PBEsol gives CsRbH4N2 (Pm) (using the CsKH4N2 cell parameters) a low-frequency dielectric constant of 17.4.
r2SCAN gives WC (Fm-3m) (remark: doubtful) a mean carrier speed at the Fermi energy of 7.622 10⁵ m/s.
BLYP predicts that BaCa3Zn2 (P4mm) (remark: without LO-TO splitting) has a top zone-centre optical mode of 165 cm⁻¹.
HSE06 gives ScAlO3 (Pmn2_1) a formation enthalpy of -3.19 eV/atom.
rVV10 predicts that MgTiPd2 (Fm-3m) has a minimum optical phonon frequency ω_min at the Γ point (imaginary modes negative) of 102.2 cm⁻¹.
PBEsol predicts that Zn3Ga2Se6 (R3) (uniaxially strained by +2% along [0001]) has a ΔE vs. the undeformed cell of 2.714 meV/atom and a uniaxial normal stress (compression negative) of 1.854 GPa.
r2SCAN gives RhIr2Al3 (P4/mmm) a formation enthalpy of -1.08 eV/atom.
AM05 predicts that MgGaTlSe2Te2 (C2) (+1.5% shear, axes [001] and [010]) has a theoretical smallest direct gap of 0.398 eV.